DFT results

According to r²SCAN+rVV10, the reaction Nb-O + CH3OH → Nb-OCH3 + H-O of one molecule with one Nb-O bond in Nb₂O₅ glass (pre-reaction complex at a representative 1.83 Å Nb–O bond, attacked Nb coordinated by 5 O, leaving O by 2 Nb at 136° to that bond) (remark: a learned potential made the glass; other bonds change too) has a distance from the attacked Nb to the leaving O of 1.83 Å, a distance from the attacked Nb to the molecule's O of 4.20 Å, a distance from the molecule's O to the transferred H of 0.99 Å and a distance from the leaving O to the transferred H of 3.62 Å.